tetragonal ZrO2:Sn (P42/nmc, Sn at 6.25% of cations), stress-free, one quasi-random Zr30Sn2O64 cell
functional: DFT-LDA
remark: the same calculation in r2SCAN+rVV10 missed its lab check
energy difference from the polar Pca2_1 phase, E − E(Pca2_1): 9.5 meV per formula unit